Simulation summary

Pd7Cu4Ga (space group #164), (10-10)-oriented surface, 3.7 Å film by PET-OMAD-S (machine-learned potential) → specific surface energy 1.8 J m⁻²
Mg4La2IrRh (space group #38), (010)-oriented surface, 10.4 Å film by HSE12s (remark: doubtful: it includes the strain energy of another functional's geometry) → specific surface energy 0.9 J m⁻²
WPt5Cu4 (space group #123), (110)-oriented surface, 5.9 Å film by HISS (remark: doubtful: it includes the strain energy of another functional's geometry) → specific surface energy 2.2 J m⁻²
Zr2TiNi (space group #99), (110)-oriented surface, 8.7 Å film by r2SCAN meta-GGA → specific surface energy 1.6 J m⁻²
SrAuZn2Sn (space group I4mm), (100) surface, 6.7 Å film by DFT (PBEsol) → specific surface energy 0.9 J m⁻²
FrK2As (space group #225), (110)-oriented surface, 5.9 Å film by r2SCAN+D4 → specific surface energy 0.2 J m⁻²
La2AlSi (space group #11), (100)-oriented surface, 17.5 Å film by r2SCAN meta-GGA → specific surface energy 1.1 J m⁻²
B3P2As (space group #156), (11-20)-oriented surface, 9.8 Å film by DFT-LDA (remark: doubtful: it includes the strain energy of another functional's geometry) → specific surface energy 2.1 J m⁻²
Ti2WNi (space group #123), (110)-oriented surface, 6.6 Å film by HSE06 hybrid DFT (remark: doubtful: it includes the strain energy of another functional's geometry) → specific surface energy 2.6 J m⁻²
BaPt2Al2 (space group #129), (100)-oriented surface, 8.9 Å film by DFT (PBEsol) → specific surface energy 0.9 J m⁻²
NbSiC2 (space group #31), (100)-oriented surface, 4.8 Å film by PET-OMat-S (machine-learned potential) → specific surface energy 1.9 J m⁻²
MgCdZn4O6 (space group #12), (100)-oriented surface, 6.5 Å film by r2SCAN meta-GGA → specific surface energy 1.0 J m⁻²
ordered Sr0.5Ca0.5ZnSi (space group #164), (11-20)-oriented surface, 6.3 Å film by HSE06 hybrid DFT (remark: doubtful: it includes the strain energy of another functional's geometry) → specific surface energy 1.1 J m⁻²
TbAg2Si2 (space group #139), (100)-oriented surface, 4.1 Å film by r2SCAN meta-GGA → specific surface energy 1.3 J m⁻²
Ti2NbZn3 (space group #123), (110)-oriented surface, 6.0 Å film by r2SCAN meta-GGA → specific surface energy 2.0 J m⁻²
InGa2As3 (space group #5), (100)-oriented surface, 12.3 Å film by DFT (PBEsol) → specific surface energy 0.6 J m⁻²